At the PBEsol level, Nb$_4$VO$_5$ (P4/mmm) shows a bulk modulus of 263 GPa.

According to r²SCAN, RbCu$_3$O$_2$ (P$\bar{3}$m1) has a mass density of 4.38 g/cm3, a formation energy ΔE$_{cp}$ relative to the most competing phases of 11 meV atom⁻¹ and a cohesive energy of the solid of 3.80 eV/atom.

According to r2SCAN+rVV10, enargite-type Cu$_3$PS$_4$ has a theoretical E$_g$ (direct) of 1.47 eV.

At the r2SCAN, with independent particles level, Sc$_3$ZrAu$_4$ (Im$\bar{3}$m) (gap: HSE06, wavelength: 248, period: 100, width: 30, height: 150) shows a film refractive index at 248 nm of 2.63 and an extinction coefficient κ of the film at a wavelength of 248 nm of 1.55.